Simulation summary

Task: estimate the PBE result for tetragonal GaAuMn6C2 (No. 123).
Answer: average volume per atom 11.9 Å^3/atom